amorphous indium gallium zinc oxide with an atomic ratio of In:Ga:Zn = 2:3:1, O atom (neighbours Ga at 1.91 Å (which has 5 O), In at 2.05 Å (5 O), In at 2.05 Å (5 O)), quenched sample no. 4, free of defects, convolved with a 1 eV broadening function, energies calibrated on the observed peak of ZnO / r2SCAN with half a core hole (remark: such values missed their lab check; a learned potential made the glass) / E_onset (O K-edge, σ = 0.25 Mb): 531.66 eV / absorption-weighted mean photon energy ⟨E⟩ at the O K edge from 528 to 548 eV: 538.87 eV / O K-edge NEXAFS peak position (1st of 3): 533.5 eV / energy of the 2nd of 3 maxima in the oxygen K-edge X-ray absorption spectrum: 539.2 eV / hν at O K-edge XAS peak 3 of 3: 546.0 eV
amorphous In-Zn oxide (In:Zn = 1:3), O atom (neighbours Zn at 2.04 Å (which has 4 O), Zn at 2.12 Å (5 O), In at 2.14 Å (6 O), In at 2.17 Å (5 O)), defect-free, quenched sample 5, 1 eV broadening, energy scale calibrated to ZnO's measured peak / r2SCAN with a full core hole (remark: such values missed their lab check; a learned potential made the glass) / E_onset (O K-edge, σ = 0.25 Mb): 531.62 eV / absorption-weighted mean photon energy ⟨E⟩ at the O K edge from 528 to 548 eV: 538.11 eV / O K-edge NEXAFS peak position (1st of 2): 533.4 eV / energy of the 2nd of 2 maxima in the oxygen K-edge X-ray absorption spectrum: 538.3 eV
am-In2O3, O atom (neighbours In at 2.10 Å (which has 5 O), In at 2.20 Å (5 O), In at 2.22 Å (6 O), In at 2.23 Å (6 O)), quenched sample no. 7, free of defects, convolved with a 1 eV broadening function, energies calibrated on the observed peak of ZnO / r2SCAN with half a core hole (remark: such values missed their lab check; a learned potential made the glass) / E_onset (O K-edge, σ = 0.25 Mb): 531.25 eV / absorption-weighted mean photon energy ⟨E⟩ at the O K edge from 528 to 548 eV: 538.52 eV / O K-edge NEXAFS peak position (1st of 3): 533.1 eV / energy of the 2nd of 3 maxima in the oxygen K-edge X-ray absorption spectrum: 537.1 eV / hν at O K-edge XAS peak 3 of 3: 540.5 eV
amorphous indium gallium zinc oxide with an atomic ratio of In:Ga:Zn = 1:3:2, O atom (neighbours Ga at 1.87 Å (which has 4 O), Ga at 1.95 Å (5 O), Zn at 1.96 Å (4 O)), quenched sample no. 6, free of defects, convolved with a 1 eV broadening function, energies calibrated on the observed peak of ZnO / LAK with a full core hole on r2SCAN geometries (remark: such values missed their lab check; a learned potential made the glass) / E_onset (O K-edge, σ = 0.25 Mb): 532.31 eV / absorption-weighted mean photon energy ⟨E⟩ at the O K edge from 528 to 548 eV: 538.34 eV / O K-edge NEXAFS peak position (1st of 3): 534.8 eV / energy of the 2nd of 3 maxima in the oxygen K-edge X-ray absorption spectrum: 536.9 eV / hν at O K-edge XAS peak 3 of 3: 539.7 eV
amorphous Ga2O3, O atom (neighbours Ga at 1.83 Å (which has 4 O), Ga at 1.88 Å (5 O), Ga at 2.03 Å (5 O)), defect-free, quenched sample 5, 1 eV broadening, energy scale calibrated to ZnO's measured peak / r2SCAN with a full core hole (remark: such values missed their lab check; a learned potential made the glass) / E_onset (O K-edge, σ = 0.25 Mb): 532.96 eV / absorption-weighted mean photon energy ⟨E⟩ at the O K edge from 528 to 548 eV: 538.89 eV / O K-edge NEXAFS peak position (1st of 3): 534.6 eV / energy of the 2nd of 3 maxima in the oxygen K-edge X-ray absorption spectrum: 539.8 eV / hν at O K-edge XAS peak 3 of 3: 543.9 eV
amorphous indium gallium zinc oxide with an atomic ratio of In:Ga:Zn = 4:1:1, O atom (neighbours In at 2.13 Å (which has 6 O), In at 2.27 Å (6 O), In at 2.28 Å (6 O), In at 2.35 Å (6 O)), quenched sample no. 5, free of defects, convolved with a 1 eV broadening function, energies calibrated on the observed peak of ZnO / LAK with a full core hole on r2SCAN geometries (remark: such values missed their lab check; a learned potential made the glass) / E_onset (O K-edge, σ = 0.25 Mb): 531.21 eV / absorption-weighted mean photon energy ⟨E⟩ at the O K edge from 528 to 548 eV: 537.84 eV / O K-edge NEXAFS peak position (1st of 2): 532.8 eV / energy of the 2nd of 2 maxima in the oxygen K-edge X-ray absorption spectrum: 539.2 eV
a-In-Ga-O (cation ratio In:Ga = 2:1), O atom (of a hydroxyl; neighbours Ga at 1.86 Å (which has 5 O), In at 2.16 Å (5 O); H at 1.026 Å; 1.03 Å from the defect) at interstitial H (charge +1; as a hydroxyl; nearest metals In at 2.3 Å, Ga at 2.4 Å, Ga at 2.7 Å, In at 3.0 Å and In at 3.2 Å), broadened by 1 eV, energy scale aligned to the experimental peak of ZnO / r2SCAN with half a core hole (remark: such values missed their lab check; a learned potential made the glass) / E_onset (O K-edge, σ = 0.25 Mb): 533.28 eV / absorption-weighted mean photon energy ⟨E⟩ at the O K edge from 528 to 548 eV: 540.31 eV / O K-edge NEXAFS peak position (1st of 3): 534.9 eV / energy of the 2nd of 3 maxima in the oxygen K-edge X-ray absorption spectrum: 537.0 eV / hν at O K-edge XAS peak 3 of 3: 539.6 eV
amorphous indium gallium zinc oxide with an atomic ratio of In:Ga:Zn = 2:1:2, O atom (neighbours Zn at 1.97 Å (which has 4 O), Zn at 2.09 Å (5 O), In at 2.10 Å (5 O), In at 2.18 Å (6 O)), quenched sample no. 7, free of defects, convolved with a 1 eV broadening function, energies calibrated on the observed peak of ZnO / LAK with a full core hole on r2SCAN geometries (remark: such values missed their lab check; a learned potential made the glass) / E_onset (O K-edge, σ = 0.25 Mb): 531.64 eV / absorption-weighted mean photon energy ⟨E⟩ at the O K edge from 528 to 548 eV: 538.51 eV / O K-edge NEXAFS peak position (1st of 2): 534.9 eV / energy of the 2nd of 2 maxima in the oxygen K-edge X-ray absorption spectrum: 542.0 eV
a-In-Zn-O (cation ratio In:Zn = 1:2), O atom (neighbours Zn at 1.93 Å (which has 4 O), Zn at 1.94 Å (4 O), Zn at 1.99 Å (4 O), Zn at 2.00 Å (4 O)), quenched sample no. 6, free of defects, convolved with a 1 eV broadening function, energies calibrated on the observed peak of ZnO / r2SCAN with a full core hole (remark: such values missed their lab check; a learned potential made the glass) / E_onset (O K-edge, σ = 0.25 Mb): 532.44 eV / absorption-weighted mean photon energy ⟨E⟩ at the O K edge from 528 to 548 eV: 538.71 eV / O K-edge NEXAFS peak position (1st of 2): 534.5 eV / energy of the 2nd of 2 maxima in the oxygen K-edge X-ray absorption spectrum: 536.4 eV
amorphous indium gallium zinc oxide with an atomic ratio of In:Ga:Zn = 1:3:6, O atom (neighbours Ga at 1.90 Å (which has 4 O), Zn at 1.99 Å (4 O), Zn at 2.07 Å (4 O), Zn at 2.10 Å (4 O); 2.2 Å from the defect) at an O vacancy (charge +2; the missing O was bonded to 2 Ga and 1 Zn; nearest metals Ga at 2.0 Å, Zn at 2.5 Å, Zn at 3.1 Å, Ga at 3.2 Å and Zn at 3.4 Å), broadened by 1 eV, energy scale aligned to the experimental peak of ZnO / r2SCAN with half a core hole (remark: such values missed their lab check; a learned potential made the glass; includes a lasting rearrangement of the glass) / E_onset (O K-edge, σ = 0.25 Mb): 532.23 eV / absorption-weighted mean photon energy ⟨E⟩ at the O K edge from 528 to 548 eV: 538.90 eV / O K-edge NEXAFS peak position (1st of 2): 535.4 eV / energy of the 2nd of 2 maxima in the oxygen K-edge X-ray absorption spectrum: 545.3 eV
amorphous In-Ga-Zn oxide (In:Ga:Zn = 2:1:3), O atom (neighbours Ga at 1.87 Å (which has 4 O), In at 2.22 Å (5 O), In at 2.22 Å (5 O), In at 2.23 Å (6 O)), defect-free, quenched sample 3, 1 eV broadening, energy scale calibrated to ZnO's measured peak / r2SCAN with half a core hole (remark: such values missed their lab check; a learned potential made the glass) / E_onset (O K-edge, σ = 0.25 Mb): 531.51 eV / absorption-weighted mean photon energy ⟨E⟩ at the O K edge from 528 to 548 eV: 538.69 eV / O K-edge NEXAFS peak position (1st of 4): 534.1 eV / energy of the 2nd of 4 maxima in the oxygen K-edge X-ray absorption spectrum: 536.4 eV / hν at O K-edge XAS peak 3 of 4: 538.9 eV / photon energy of the 4th of 4 absorption maxima at the oxygen K edge: 544.1 eV
a-In-Ga-O (cation ratio In:Ga = 1:1), O atom (neighbours Ga at 1.87 Å (which has 4 O), Ga at 1.99 Å (5 O), In at 2.06 Å (4 O); 3.91 Å from the defect) at an O vacancy (charge 0; the missing O was bonded to 3 Ga; nearest metals Ga at 1.4 Å, Ga at 1.9 Å, Ga at 2.3 Å, In at 3.4 Å and Ga at 3.7 Å), broadened by 1 eV, energy scale aligned to the experimental peak of ZnO / r2SCAN with a full core hole (remark: such values missed their lab check; a learned potential made the glass) / E_onset (O K-edge, σ = 0.25 Mb): 531.98 eV / absorption-weighted mean photon energy ⟨E⟩ at the O K edge from 528 to 548 eV: 538.92 eV / O K-edge NEXAFS peak position (1st of 5): 533.8 eV / energy of the 2nd of 5 maxima in the oxygen K-edge X-ray absorption spectrum: 536.2 eV / hν at O K-edge XAS peak 3 of 5: 538.1 eV / photon energy of the 4th of 5 absorption maxima at the oxygen K edge: 540.4 eV
a-Ga-Zn-O (cation ratio Ga:Zn = 5:1), O atom (neighbours Ga at 1.85 Å (which has 4 O), Ga at 1.88 Å (3 O), Zn at 2.18 Å (5 O); 2.71 Å from the defect) at an O vacancy (charge 0; the missing O was bonded to 3 Ga; nearest metals Ga at 1.5 Å, Ga at 1.9 Å, Ga at 2.5 Å, Ga at 3.1 Å and Ga at 3.5 Å), broadened by 1 eV, energy scale aligned to the experimental peak of ZnO / LAK with a full core hole on r2SCAN geometries (remark: such values missed their lab check; a learned potential made the glass) / E_onset (O K-edge, σ = 0.25 Mb): 532.21 eV / absorption-weighted mean photon energy ⟨E⟩ at the O K edge from 528 to 548 eV: 538.23 eV / O K-edge NEXAFS peak position (1st of 2): 535.5 eV / energy of the 2nd of 2 maxima in the oxygen K-edge X-ray absorption spectrum: 537.2 eV
a-Ga-Zn-O (cation ratio Ga:Zn = 1:5), O atom (neighbours Zn at 1.95 Å (which has 4 O), Zn at 1.97 Å (4 O), Zn at 1.97 Å (4 O), Zn at 2.00 Å (4 O)), quenched sample no. 2, free of defects, convolved with a 1 eV broadening function, energies calibrated on the observed peak of ZnO / LAK with a full core hole on r2SCAN geometries (remark: such values missed their lab check; a learned potential made the glass) / E_onset (O K-edge, σ = 0.25 Mb): 532.33 eV / absorption-weighted mean photon energy ⟨E⟩ at the O K edge from 528 to 548 eV: 538.35 eV / O K-edge XAS peak position (only peak): 535.1 eV
a-In-Zn-O (cation ratio In:Zn = 1:5), O atom (neighbours Zn at 2.03 Å (which has 4 O), In at 2.15 Å (5 O), In at 2.21 Å (5 O), In at 2.28 Å (6 O); 2.7 Å from the defect) at an O vacancy (charge 0; the missing O was bonded to 1 In and 3 Zn; nearest metals Zn at 1.7 Å, Zn at 1.8 Å, Zn at 2.1 Å, In at 2.2 Å and Zn at 2.9 Å), broadened by 1 eV, energy scale aligned to the experimental peak of ZnO / LAK with a full core hole on r2SCAN geometries (remark: such values missed their lab check; a learned potential made the glass; it may ionize in a larger cell) / E_onset (O K-edge, σ = 0.25 Mb): 531.23 eV / absorption-weighted mean photon energy ⟨E⟩ at the O K edge from 528 to 548 eV: 538.16 eV / O K-edge NEXAFS peak position (1st of 3): 532.5 eV / energy of the 2nd of 3 maxima in the oxygen K-edge X-ray absorption spectrum: 537.8 eV / hν at O K-edge XAS peak 3 of 3: 542.2 eV
amorphous InGaZnO4, O atom (neighbours Ga at 1.90 Å (which has 4 O), Zn at 1.93 Å (3 O), Zn at 2.14 Å (4 O), In at 2.19 Å (5 O)), defect-free, quenched sample 1, 1 eV broadening, energy scale calibrated to ZnO's measured peak / r2SCAN with half a core hole (remark: such values missed their lab check; a learned potential made the glass) / E_onset (O K-edge, σ = 0.25 Mb): 532.45 eV / absorption-weighted mean photon energy ⟨E⟩ at the O K edge from 528 to 548 eV: 538.85 eV / O K-edge NEXAFS peak position (1st of 3): 535.0 eV / energy of the 2nd of 3 maxima in the oxygen K-edge X-ray absorption spectrum: 540.9 eV / hν at O K-edge XAS peak 3 of 3: 544.1 eV